Simulation summary

At the ωB97M-V//ωB97X-D3(BJ) level, the gas-phase ion-pair formation e⁻ + SiH3(NHtBu) → SiH3⁻ + NHtBu⁺ (rearranged) + e⁻ (remark: not checked against measurements) shows a thermochemical reaction threshold ΔE(0 K) of 7.62 eV.
At the PBE0-D3(BJ)//ωB97X-D3(BJ) level, the gas-phase dissociative ionization e⁻ + InH2Ph → InH2⁺ + Ph + 2 e⁻ (remark: not checked against measurements) shows a thermochemical reaction threshold ΔE(0 K) of 9.77 eV.
According to r²SCAN-D4//ωB97X-D3(BJ), the gas-phase ion-pair formation e⁻ + Ru(Me-amd)2(CO)2 → Ru(Me-amd)2(CO)⁻ (rearranged) + CO⁺ + e⁻ (Me-amd: N,N'-dimethylacetamidinato) (remark: not checked against measurements) has a thermochemical reaction threshold ΔE(0 K) of 15.00 eV.
At the B2GP-PLYP-D3(BJ)//ωB97X-D3(BJ) level, the gas-phase ion-pair formation e⁻ + CoCp(CO)(PH3) → CoCp(CO)⁻ + PH3⁺ + e⁻ (remark: not checked against measurements; the double hybrid and the other functionals disagree) shows a thermochemical reaction threshold ΔE(0 K) of 11.40 eV.
At the r²SCAN-D4//ωB97X-D3(BJ) level, the gas-phase dissociative electron attachment e⁻ + MoO2Cl(NEtMe) → MoO2(NEtMe) + Cl⁻ (remark: not checked against measurements) shows a thermochemical reaction threshold ΔE(0 K) of 0.89 eV.
At the PBE0-D3(BJ)//ωB97X-D3(BJ) level, the gas-phase dissociative ionization e⁻ + ZrCpH2 → ZrCpH⁺ + H + 2 e⁻ (remark: not checked against measurements) shows a thermochemical reaction threshold ΔE(0 K) of 8.79 eV.
At the PBE0-D3(BJ)//ωB97X-D3(BJ) level, the gas-phase dissociative electron attachment e⁻ + ZrCl(OMe)2 → Zr(OMe)2 + Cl⁻ (remark: not checked against measurements; a ground state's spin is unsure) shows a thermochemical reaction threshold ΔE(0 K) of 1.94 eV.
According to r²SCAN-D4//ωB97X-D3(BJ), the gas-phase dissociative ionization e⁻ + SiF3(hfac) → SiF3 + hfac⁺ (rearranged) + 2 e⁻ (hfac: hexafluoroacetylacetonato) (remark: not checked against measurements) has a thermochemical reaction threshold ΔE(0 K) of 14.49 eV.